HSE06 gives a Pb$_{\mathrm{Al}}$ center (site 1 of 5) in InAl$_{5}$AsSb$_{5}$ (space group P3m1) (site fraction 1/20) (remark: doubtful) a net magnetic moment of the simulation cell (spin only) of 0.000 Bohr magnetons and a maximum site-projected spin moment of 0.000 Bohr magnetons. HSEsol gives a Va$_{\mathrm{Sc}}$[0] center (site 2 of 2) in Sc$_{2}$GaAl$_{2}$N$_{5}$ (space group R3m) (cell size N$_{atoms}$ = 40) (remark: doubtful) a net magnetic moment of the simulation cell (spin only) of 0.251 Bohr magnetons and a maximum site-projected spin moment of 0.275 Bohr magnetons. r²SCAN+rVV10 gives a Te$_{\mathrm{Mg}}$ center in LiNbO3-type MgTiO$_{3}$ (site fraction 1/8) a net magnetic moment of the simulation cell (spin only) of 2 Bohr magnetons and a maximum site-projected spin moment of 0.349 Bohr magnetons. r²SCAN predicts that Sr incorporated on the Na sublattice (site 1 of 3) in Na2UF6 (space group P-3) (1 in 8) has a net magnetic moment of the simulation cell (spin only) of 9 Bohr magnetons and a maximum site-projected spin moment of 1.950 Bohr magnetons.